We ran HSE12s on the (100) surface of Rb2CrCl4 (I4/mmm) (5.0 Å film) and found that its VBM depth below vacuum is 6.01 eV.
When the (100) surface of PbSnSe2 (Cmmm) (10.6 Å film) is calculated with PET-OMAD-S (machine-learned potential), the surface formation energy is 0.48 J/m².